Computed values

With r2SCAN, we obtain for La4Mg7Si6 (C2/m) an average Bader volume of La of 24.5 Å3, an average Bader volume of Mg of 7.4 Å3 and an average Bader volume of Si of 41.3 Å3.
Calculations on Pd₂Pt₃Cu₂ (C2/m, No. 12) with r2SCAN yield an average Bader volume of Pd of 14.9 Å3, an average Bader volume of Pt of 16.1 Å3 and an average Bader volume of Cu of 10.7 Å3.